First-principles data

r2SCAN run on HfW3 (P4/mmm, No. 123) finished: phonon-limited resistivity at 300 K = 9.2 μΩ cm
r2SCAN run on Ag6AlZn (P-6m2, No. 187) finished: phonon-limited resistivity at 300 K = 7.0 μΩ cm
r2SCAN run on W2Nb (Cmmm) finished: phonon-limited resistivity at 300 K = 4.2 μΩ cm
r2SCAN run on BC3Hf3 (P4/mmm, No. 123) finished: phonon-limited resistivity at 300 K = 24.9 μΩ cm
PBEsol run on Pd2Ta3Zn (P4mm, No. 99) finished: phonon-limited resistivity at 300 K = 43.1 μΩ cm
r2SCAN run on CO2Ti6 (P-31m, No. 162) (remark: doubtful) finished: phonon-limited resistivity at 300 K = 125.5 μΩ cm
PBEsol run on ScPdAu4 (C2/m) finished: phonon-limited resistivity at 300 K = 15.4 μΩ cm
PBEsol run on AgBPd2 (R3m, No. 160) finished: phonon-limited resistivity at 300 K = 7.9 μΩ cm
PBEsol run on AuP2Si (P-4m2, No. 115) finished: phonon-limited resistivity at 300 K = 54.9 μΩ cm
PBEsol run on CN3Nb2Ta2 (Pm, No. 6) finished: phonon-limited resistivity at 300 K = 19.7 μΩ cm
PBEsol run on RuTi3 (P4/mmm, No. 123) finished: phonon-limited resistivity at 300 K = 35.0 μΩ cm
PBEsol run on Hf2NiAl3 (R-3m) finished: phonon-limited resistivity at 300 K = 35.9 μΩ cm
r2SCAN run on Hf2N4TiZr (P3m1, No. 156) finished: phonon-limited resistivity at 300 K = 23.5 μΩ cm
PBEsol run on AlAsC2Zr4 (P-6m2, No. 187) finished: phonon-limited resistivity at 300 K = 36.4 μΩ cm
PBEsol run on Hf2Ta2CN3 (P3m1), on the lattice of Hf2Zr2CN3 finished: phonon-limited resistivity at 300 K = 59.4 μΩ cm
PBEsol run on SrPdTe (P-6m2) (remark: doubtful) finished: phonon-limited resistivity at 300 K = 71.1 μΩ cm
PBEsol run on Al3Rh4W (P4/mmm, No. 123) finished: phonon-limited resistivity at 300 K = 11.4 μΩ cm
r2SCAN run on zirconium monogermanide (P63/mmc, No. 194) finished: phonon-limited resistivity at 300 K = 17.1 μΩ cm; vs expt.: ZrGe (Pnma): resistivity = 61.8 μΩ cm (298 K)
PBEsol run on Mg4IrCu3 (P4/mmm) finished: phonon-limited resistivity at 300 K = 9.7 μΩ cm
r2SCAN run on V2ZnN (R-3m) finished: phonon-limited resistivity at 300 K = 21.3 μΩ cm
PBEsol run on TiTaPtAl5 (Pmm2) finished: phonon-limited resistivity at 300 K = 27.3 μΩ cm
r2SCAN run on Rh3Ru (Pmmm, No. 47) finished: phonon-limited resistivity at 300 K = 8.0 μΩ cm
r2SCAN run on ZrNi2Zn3 (P6/mmm) finished: phonon-limited resistivity at 300 K = 31.1 μΩ cm
PBEsol run on bcc molybdenum, +1.6% (110) biaxial strain, out-of-plane dimension fixed finished: phonon-limited resistivity at 300 K = 6.0 μΩ cm; vs expt.: unstrained Mo (Im-3m): resistivity = 5.03 μΩ cm (near 273 K (temperature printed as 237 K))
r2SCAN run on Pd3Pt (Cmmm, No. 65) finished: phonon-limited resistivity at 300 K = 11.1 μΩ cm
PBEsol run on CaLa2CuAl3Ge2 (Amm2) finished: phonon-limited resistivity at 300 K = 78.9 μΩ cm
r2SCAN run on VRu2Zn (P4/mmm) finished: phonon-limited resistivity at 300 K = 27.6 μΩ cm
r2SCAN run on CdCu2Mg (Fm-3m, No. 225) finished: phonon-limited resistivity at 300 K = 4.5 μΩ cm
r2SCAN run on AsLa2Ni2P (P-6m2, No. 187) finished: phonon-limited resistivity at 300 K = 36.0 μΩ cm
r2SCAN run on Hf4RhZn (P4/mmm) finished: phonon-limited resistivity at 300 K = 25.4 μΩ cm
r2SCAN run on AgMgY2 (P4/mmm, No. 123) finished: phonon-limited resistivity at 300 K = 41.6 μΩ cm
PBEsol run on tungsten diphosphide (Immm, No. 71) finished: phonon-limited resistivity at 300 K = 51.3 μΩ cm